Simulation summary

When LiAgSn₂Te₂F₂ (P4̄m2, no. 115) is calculated with PBEsol, the lowest zone-center optical phonon frequency (negative if imaginary) is -64.32 1/cm.